First-principles data

With rev-vdW-DF2, we obtain for PtPdSe2S2 (space group P-1) (-3% uniaxial strain along [001], other dimensions held) (remark: doubtful: the gap is so narrow that the bands may be crossed or inverted) a calculated min. direct gap of 0.598 eV. Calculations on Sr6N2BiSb (space group Fm-3m, #225) with HSE06@PBE yield a calculated min. direct gap of 1.189 eV.